At the r2SCAN meta-GGA level, WGeO₄ in #52 (remark: doubtful) shows a hole effective mass (harmonic mean over directions) of 3.503 m_e.